At the DFT-r2SCAN level, monoclinic PbGe3O8 (space group C2/m) shows a minimum distance from Pb to its nearest neighbors of 2.116 Å and a longest Pb–X distance (X = first-shell neighbor) of 2.142 Å.